Computed values

Q: What does r2SCAN shifted to the HSE06 gap give for LaCa3P2N (Immm, #71)?
A: The RI at 589 nm (along a) is 3.36, the refractive index along the b axis at 589 nm is 3.09 and the RI at 589 nm (along c) is 2.91.

Task: estimate the r2SCAN+rVV10 shifted to the HSE06 gap result for Pb2Sb2S5 (Pnma, #62).
Answer: RI at 589 nm (along a) 3.83, refractive index along the b axis at 589 nm 5.30 and RI at 589 nm (along c) 4.42

Task: estimate the r2SCAN+rVV10 shifted to the HSE06 gap result for HfLa3Cs3S8 (R-3m, #166).
Answer: n_o(589 nm) 2.34 and RI at 589 nm (along c) 2.18

Task: estimate the r2SCAN+rVV10 shifted to the HSE06 gap result for Tl3O2H (C2/m, #12).
Answer: refractive index along the b axis at 589 nm 2.73, RI at 589 nm (along c) 2.87 and RI (589 nm, ⊥ bc plane) 3.23

Task: estimate the r2SCAN+rVV10 shifted to the HSE06 gap result for Cu2AgKCl4 (I222, #23).
Answer: RI at 589 nm (along a) 1.92, refractive index along the b axis at 589 nm 1.88 and RI at 589 nm (along c) 1.88

Task: estimate the r2SCAN+rVV10 shifted to the HSE06 gap result for InGeTe3 (R-3, #148).
Answer: n_o(589 nm) 4.51 and RI at 589 nm (along c) 3.69

Task: estimate the r2SCAN+rVV10 shifted to the HSE06 gap result for Ra2NF (R-3m, #166).
Answer: n_o(589 nm) 2.52 and RI at 589 nm (along c) 2.44

Q: What does r2SCAN+rVV10 shifted to the HSE06 gap give for C17H11Cl2CuN3 (P-1, #2)?
A: The refractive index at 589 nm in a direction 26° from the a axis is 1.61, the n(589 nm) at 11° from the b axis is 2.11 and the refractive index at 38° from [001] at a wavelength of 589 nm is 2.23.

Task: estimate the r2SCAN+U shifted to the HSE06 gap result for Ta2NiMg2O8 (C2/c, #15).
Answer: refractive index along the b axis at 589 nm 2.02, refractive index at 589 nm in a direction 35° from the a axis 2.02 and refractive index at 35° from [001] at a wavelength of 589 nm 2.06

In experiments on CaC2 (I4/mmm), the refractive index is 1.75.
Task: estimate the r2SCAN shifted to the HSE06 gap result for monoclinic CaC2-III.
Answer: refractive index along the b axis at 589 nm 1.85, RI (λ = 589 nm, ⊥ ab plane) 2.03 and RI at 589 nm (along a) 2.06

Task: estimate the r2SCAN shifted to the HSE06 gap result for OsTlNaF6 (P312, #149).
Answer: n_o(589 nm) 1.61 and RI at 589 nm (along c) 1.62

Q: What does r2SCAN shifted to the HSE06 gap give for Ga3O3N (Pm, #6)?
A: The RI at 589 nm (along a) is 1.90, the RI (λ = 589 nm, ⊥ ab plane) is 1.92 and the refractive index along the b axis at 589 nm is 1.93.